DFT results

At the PET-MAD-S 1.6+D3(BJ) (machine-learned potential) level, NaHgPS4 (I-4) (remark: without LO-TO splitting) shows a highest phonon wavenumber at q = 0 (without LO–TO splitting) of 534 cm^-1.